Simulation summary

| compound | system | theory | remark | result |
|---|---|---|---|---|
| 4-layer MoS2 slab with stacking order AbA-CaC-AbA-BcB | atomic planes listed from the bottom, A/B/C for anions and a/b/c for cations | LDA | not checked against measurements; the LDA lacks long-range dispersion | interlayer binding energy (per interface) 12.63 meV/Å² |
| ZnEt2 adsorbed on chlorinated rutile TiO2(110), with 2.6 terminal Cl and 2.6 bridging Cl per nm² | coverage 0.87 per nm², reacted: split into Zn (on Cl and O) and C4H10 (unbound), 2 Zn-C bonds opened and 1 C-C bond formed | HSE06-D3//r2SCAN+rVV10 | not checked against measurements; electrons probably enter the slab's conduction band, so it's sensitive to the cell and method; depends on the slab's thickness; other products may be lower | reactive adsorption energy from the gas (negative if exothermic) -2.73 eV |